| formula | case | theory | remark | passivation energy with respect to molecular H₂ for EF at midgap of amorphous InGaZnO₄ (exothermic < 0) [eV] |
|---|---|---|---|---|
| tin on the gallium site with added hydrogen near the interface of a-SiO₂ on a-InGaZnO₄ | d_int = 2.6 Å (in a-InGaZnO₄, from interface #1) | r²SCAN | one site in one model; not checked against measurements | -1.19 |